DFT results

RPBE//rev-vdW-DF2 gives the reaction MoO2Cl2* + Al* → MoO2Cl* + AlCl* on Mo(110) precovered with 14.3 Al per nm² (simulation cell of 1.12 nm² in the surface plane) (remark: the barrier may be too low, as DFT didn't follow the whole path; the clean surface was searched harder than the layer) a TS energy shift, covered minus clean surface, gas-referenced of 1.22 eV.
r2SCAN+rVV10//rev-vdW-DF2 predicts that the reaction NH3* → NH2* + H* on Ru(10-15) precovered with 1.2 dmbd per nm² (1.69 nm² cell, dmbd: 2,3-dimethylbutadiene) (remark: the same calculation in rev-vdW-DF2 missed its lab check on clean surfaces' barriers; the clean surface's cell may differ in width) has a TS energy shift, covered minus clean surface, gas-referenced of 0.04 eV.